Calculated properties

## orthorhombic Ca2MoCu (Pmma, no. 51)
r²SCAN results
volumetric mass density: 3.69 g/cm3
energy above the convex hull of competing phases: 63 meV/atom
cohesive energy per atom: 3.42 eV atom⁻¹
total DOS at the Fermi energy: 0.73 per eV per atom